{"compound": "ordered Mg0.5Zn0.5TlF3", "space_group": "Fm-3m", "method": "HISS+SOC", "directionally averaged hole effective mass (harmonic mean) [m0]": 1.533, "GH [GPa]": 36.35, "Young's modulus (Voigt–Reuss–Hill average) [GPa]": 94.76, "C11 [GPa]": 119.1, "C12 [GPa]": 60.95, "C44 [GPa]": 42.20}
{"compound": "LiZn2GaS4", "space_group": "I-42m", "method": "optB88-vdW", "directionally averaged hole effective mass (harmonic mean) [m0]": 0.536, "GH [GPa]": 28.14, "Young's modulus (Voigt–Reuss–Hill average) [GPa]": 72.81, "C11 [GPa]": 84.32, "C12 [GPa]": 48.50}